Calculated properties

Fe15Pd (Pm-3m), v_Fe^× (site 1 of 4), 32-atom cell, Fe-rich by N12 (remark: doubtful: it includes the strain energy of another functional's geometry) -> formation energy 2.41 eV
6R-TaSe2, Cd_Ta (site 1 of 2), 1 in 8 by r²SCAN+rVV10 -> lattice constant a 3.526 Å, mean distance from the doped site to its 6 nearest neighbours 2.691 Å, change in volume per atom 3.347 %
(100)-oriented UNCl surface (P4/nmm), 11.4 Å film by r²SCAN -> largest spin moment on one atom 2.059 μB
La6RhSn2 (P-62m) by r²SCAN+D3(BJ)-ATM+SOC (remark: doubtful: it includes the strain energy of another functional's geometry) -> formation energy -0.68 eV per atom